{"formula": "Cd2Hg2STe3", "sg": "Pmm2", "case": "neutral tellurium vacancy (site 2 of 3), supercell size: 32 atoms, reference: pure elements", "xc": "PBEsol+D3(BJ)", "remark": "doubtful: it includes the strain energy of another functional's geometry", "ΔEf [eV]": 1.99}